| Formula | Symmetry | Theory | Remark | Formation energy [eV per atom] |
|---|---|---|---|---|
| Au4In4SnBi3 | Pm | DFT-PBEsol | - | -0.14 |
| Ba6SiGeO2 | I-42m | LAK | doubtful: it includes the strain energy of another functional's geometry | -1.39 |
| Lu2Pt | Pnma | r²SCAN-L | doubtful: it includes the strain energy of another functional's geometry | -0.98 |
| ordered Sn0.8Ge0.2Se | I4 | MACE-MPA-0 (machine-learned potential) | - | -0.39 |
| Zr3TiVN5 | Imm2 | MACE-MPA-0 (machine-learned potential) | not the ground state | -1.54 |
| ScZrP2 | P4/mmm | hybrid DFT (HSE06) | doubtful: it includes the strain energy of another functional's geometry | -1.63 |
| Zr2RuGe2 | P4/mbm | hybrid DFT (HSE06) | doubtful: it includes the strain energy of another functional's geometry | -0.90 |
| Ta7Ir6 | R-3m | DFT-PBEsol | - | -0.51 |
| CaB2N3H13 | P21/c | r²SCAN+D4 | doubtful: it includes the strain energy of another functional's geometry | -0.48 |
| HfRh2Al5 | I4/mmm | optPBE-vdW | doubtful: it includes the strain energy of another functional's geometry | -0.71 |
| Hf2TaW3Sn2 | Cm | DFT-PBEsol | - | -0.07 |
| BaAuSn3 | I4mm | DFT-PBEsol | - | -0.59 |